DFT results

Compound	Space group	Case	Theory	Remark	Result
zinc-blende GaAs	F-43m	O on As's site next to a vacancy of Ga, charge -1, spin 1/2, about Cs symmetry, nucleus: As with 4 Ga at 2.45 to 2.47 Å, 4.16 Å from the atom with the most spin, mean of 2 alike, the lower in isotropic coupling's size of 2 such	r2SCAN on HSE06 geometries	-	Voronoi spin population of the atom 0.022 electrons
[Cu(H$_2$O)$_4$]⁺(aq) + C$_2$H$_3$N$_3$(aq) ⇌ [Cu(C$_2$H$_3$N$_3$)(H$_2$O)$_2$]⁺(aq) + 2 H$_2$O	-	ligand, in any protonation state: 1,2,4-triazole	DLPNO-CCSD(T)/CBS//B3LYP-D4 plus ωB97M-V/SMD solvation with no outer waters	the same calculation in ωB97M-V/SMD missed its lab check; the method's mean absolute error on like measurements is 9.5 log units	binding constant expressed as log10 K at 25 °C 7.9
amorphous SiO2 with 4.1 OH per nm²	-	reaction O-H* + MoO2Br2 → O-MoO2Br* + HBr at a full inhibitor layer of (dimethylamino)trimethylsilane (bound by SiMe3(NMe2) + H* → SiC3H9* + C2H7N; 2.8 per nm²), less one molecule per cell,, 1.45 nm² cell	HSE06-D3(BJ)//r2SCAN+rVV10	not checked against measurements; one patch of a glass that a learned potential made; the slab has a lower form	energy of the transition state with respect to the separated reactants 0.19 eV; ΔE‡ (from the adsorbed state) 0.91 eV; ΔE$_{TS}$, inhibited minus uninhibited surface, each at its best site 0.25 eV; reaction energy from the separated reactants to the adsorbed products -0.31 eV; reaction energy from the separated reactants to the separated products 0.10 eV
I substituting for one Sc atom at a depth of 4.9 Å in Al/Sc-terminated Al$_3$Sc(111)	-	-	r2SCAN+rVV10 on rescaled rev-vdW-DF2 geometries	the same calculation in rev-vdW-DF2 missed its lab check on pure metals	energy to replace one scandium atom with iodine, referred to gaseous HI less half a molecule of H$_2$ and to solid scandium 5.86 eV
pristine Mo(110)	-	reaction MoO2Br2 → MoO2Br* + Br* at a full inhibitor layer of acetic acid (bound by AcOH → C2H3O* + O* + ½ H2; 3.9 per nm²), 1.54 nm² cell	optB88-vdW//r2SCAN+rVV10	not checked against measurements	reaction energy from the separated reactants to the adsorbed products -2.05 eV
polar orthorhombic (Pca21) HfO2 with Ti on 3.12% of the cation sites	-	stress-free, one quasi-random Hf31TiO64 cell, single domain, axis 1 the long one and 3 along the polarization as counted from fluorite	r2SCAN	not checked against measurements	piezoelectric charge coefficient (d33) -1.7 pm/V; piezoelectric charge coefficient (d31) -5.2 pm/V; piezoelectric charge coefficient (d32) -1.9 pm/V; piezoelectric charge coefficient (d15) -4.6 pm/V; piezoelectric charge coefficient (d24) 6.4 pm/V; piezoelectric strain coefficient d33,f of a laterally clamped film, along c -3.56 pm/V
gallium monophosphide	-	$\mathrm{Al_{Ga}}$ center, neutral	HSE06 (partly with r2SCAN force constants) + T-matrix and Boltzmann transport	the same calculation in r2SCAN missed its lab check	critical defect concentration for a 10% drop in κ$_L$ at room temperature 2.7e+19 per cm³; critical defect concentration for a 50% drop in κ$_L$ at room temperature 3.4e+20 per cm³
gas-phase reaction V(iPr)4 → V(iPr)3 + iPr	-	-	a collision-limit estimate on ωB97M-V//PBE0-D3(BJ)	not checked against measurements	upper-bound log10 k(p→∞) at 200 °C, with k in s⁻¹ -0.2; upper-bound log10 k(p→∞) at 300 °C, with k in s⁻¹ 3.3; upper-bound log10 k(p→∞) at 400 °C, with k in s⁻¹ 5.8
cobalt metal	P6$_3$/mmc	interstitial B ($\mathrm{B_{i}}$) diffusion, ferromagnetic	r2SCAN on rescaled RPBE geometries	the same calculation in RPBE missed its lab check on diffusivities; this functional tends to overestimate metals' moments	3D migration energy barrier E$_m$ without zero-point correction 1.43 eV; 3D diffusion barrier with RPBE zero-point correction 1.40 eV
one Au atom on free-standing monolayer h-BN with a single B vacancy, at 6% biaxial tension	-	-	rev-vdW-DF2 on r2SCAN+rVV10 geometries	the same calculation in r2SCAN+rVV10 missed its lab check	binding energy at the most stable site, relative to the free atom (positive = bound) 4.52 eV; energy of the transition state for crossing the sheet, with the free atom as zero -4.17 eV; ΔE at the most stable site, relative to an adatom on the defect-free sheet -4.04 eV; transition-state energy of through-layer migration, adatom on the pristine layer as reference -3.70 eV
N-for-O substitution in amorphous In-Zn oxide with 5 In to every 1 Zn	-	charge +1, as N bonded to an O, with O bonded to In at 2.06 Å, In at 2.46 Å, and N bonded to Zn at 1.93 Å, Zn at 1.96 Å, In at 2.18 Å	r2SCAN	a learned potential made the glass; in a larger cell the conduction band may take its electrons	bond length d(O-N) 1.516 angstrom; highest harmonic vibrational frequency of the defect atoms (host fixed) 784 cm^-1; atoms-in-molecules (AIM) charge on that oxygen atom -0.86 e; atoms-in-molecules (AIM) charge on that nitrogen atom -0.89 e
the gas-phase dissociative ionization e⁻ + BH2(NHtBu) → BH(NHtBu)⁺ + H + 2 e⁻	-	-	B2GP-PLYP-D3(BJ)//ωB97X-D3(BJ)	not checked against measurements	thermochemical threshold at 0 K 10.58 eV
reaction Ir(CH2CHCH2)3(g) + 6 HCHO(g) → Ir(s) + 9/2 C2H4(g) + 6 CO(g) + 9/2 H2(g)	-	-	CCSD(T) with measured sublimation enthalpies	-	ΔH$_{rxn}$(298 K) -0.08 eV
rhombohedral barium metatitanate	-	$\mathrm{Ga_{Ba}}$ center, with the pure elements as reservoirs	rev-vdW-DF2 with HSE06 band edges	not checked against measurements	formation energy for E$_F$ in the middle of the band gap 4.86 eV; equilibrium charge state for a mid-gap Fermi level 1 e
the reaction H2* + F* → HF* + H* on Si-terminated C49-TiSi2(021) (axes a < c < b)	-	-	rev-vdW-DF2	this method missed its lab check	activation barrier with respect to the separately adsorbed reactants 1.18 eV
V_O defect in the interface region of a-HfO$_2$ on a-InGa$_3$Zn$_2$O$_8$	-	1.4 Å into the amorphous InGa3Zn2O8 from interface 1, at a site bonded to 2 Ga + 1 Hf	HSE06	one site in one model; one charge is only metastable; the glass itself may hold the carrier; includes a wider rearrangement of the stack; not converged with the cell's size; a lower structure may be missing; this method missed its lab check; includes rebonding	total mass-weighted displacement, +2/0 31.1 amu^½ Å